Computed values

When trigonal ScRbGeBr6 [#149] is calculated with r²SCAN (remark: without LO-TO splitting), the top zone-centre optical mode is 252 cm^-1.
When monoclinic Ca4SrO5 [#12] (-0.8% biaxial strain in the (001) plane) is calculated with PBEsol (remark: without LO-TO splitting), the top zone-centre optical mode is 468 cm^-1.
When rhombohedral Sn3Si3N8 [#166] is calculated with HISS+SOC (remark: without LO-TO splitting), the top zone-centre optical mode is 943 cm^-1.
When tetragonal Bi2SmO4Cl [#123] is calculated with PBEsol (remark: without LO-TO splitting), the top zone-centre optical mode is 510 cm^-1.
When trigonal SnGe4C7 [#156] is calculated with PET-OMat-S (machine-learned potential) (remark: without LO-TO splitting), the top zone-centre optical mode is 1051 cm^-1.
We ran PBEsol on orthorhombic Cu2GeSSe2 [#44] (remark: without LO-TO splitting) and found that its top zone-centre optical mode is 295 cm^-1.
We ran PET-MAD-S 1.6 (machine-learned potential) on AlB2-type zirconium diboride [#191] (+4.5% shear strain between [0001] and [1-100]) (remark: without LO-TO splitting) and found that its top zone-centre optical mode is 702 cm^-1.
We ran PET-OMat-S (machine-learned potential) on rhombohedral Ge4S6SeTe [#160] (remark: without LO-TO splitting) and found that its top zone-centre optical mode is 317 cm^-1.
We ran r²SCAN on orthorhombic NiPtCoMn [#47] (+1.5% biaxial strain in the (001) plane) (remark: without LO-TO splitting) and found that its top zone-centre optical mode is 261 cm^-1.
We ran PBEsol on tetragonal SnAlPt5 [#123] (remark: without LO-TO splitting) and found that its top zone-centre optical mode is 240 cm^-1.
When rhombohedral CoV3Hf2 [#166] (-2% uniaxial strain along [11-20]) is calculated with SevenNet-0 (machine-learned potential) (remark: without LO-TO splitting), the top zone-centre optical mode is 247 cm^-1.
When orthorhombic Au8CuCo [#65] is calculated with EAM (force field) (remark: not the ground state; without LO-TO splitting), the top zone-centre optical mode is 192 cm^-1.